DFT results

* α-cristobalite SiO2 (101) with silanol number αOH = 4.9 nm⁻² (single silanols), C atom (in C10H28GeO2SbSi2; bonded to 2 H, O and C; one of 2 alike) of the adsorbed product of the step O-Ge(OEt)3* + Sb(SiMe3)3 → O-Ge(OEt)2(Sb(SiMe3)2)* + SiMe3(OEt) (earlier: Ge(OEt)4 binds at O-H and loses OEt as EtOH), coverage 0.61 per nm²: HSE06 ΔSCF on r2SCAN+rVV10 geometries (remark: not checked against measurements; the product may have lower forms; less sure, as electrons probably drifted into a level that the hole pulls down) core-level C 1s binding-energy shift (relative to C bonded to 2 H, O and C in gaseous Ge(OEt)4) 0.09 eV
* fluorinated (-111) surface of monoclinic HfO2 with 18.3 F atoms per nm², C atom (bonded to 3 H and C; one of 2 alike) of intact adsorbed acetone, coverage 0.76 per nm²: HSE06 ΔSCF on r2SCAN+rVV10 geometries (remark: not checked against measurements; the surface is metastable, as it has a lower form; a bond of the surface opens) C 1s core-level shift (CLS) relative to C bonded to 3 H and C in gas-phase acetone 0.54 eV
* bare (0001) surface of α-Al2O3, C atom (bonded to 2 H and O, and to O of the surface) of intact adsorbed HCHO, coverage 0.73 per nm²: r2SCAN ΔSCF on r2SCAN+rVV10 geometries (remark: not checked against measurements) C 1s core-electron binding energy shift (ΔCEBE) relative to C attached to 2 H and O in an isolated HCHO molecule -2.33 eV, initial-state contribution to the C 1s core-level shift relative to C bonded to 2 H and O in gaseous HCHO -0.34 eV, final-state (screening) contribution to the C 1s core-level shift relative to C bonded to 2 H and O in gaseous HCHO -1.99 eV